First-principles data

tetragonal DyNi2Si2 (100) surface (I4/mmm, No. 139), 3.9-Å-thick slab by r2SCAN (remark: doubtful: the cell isn't fully relaxed) => net magnetization 0.99 Bohr magnetons per atom
monoclinic SiC3N4 (Pm, No. 6) by RPA@r2SCAN => mixing energy relative to CN and SiN in the Pnnm structure 237.6 meV atom⁻¹